Computed values

Within HISS, trigonal As1 In4 N3 (P3m1) (uniaxial [0001] strain of -3.6%) is found to have a uniaxial stress σ (positive in tension) of -6.240 GPa.